DFT results

compound	space group	case	functional	calculated band gap Eg [eV]
Ga3BP4	Cm	-	HSE06 hybrid DFT	1.4
La2NiC2	I4/mmm	-	r2SCAN meta-GGA	0.0
ScInAl2N4	C2/m	4 GPa	TASK	2.9
Nb6SbAl	Pm-3	-	HSE06 hybrid DFT	0.0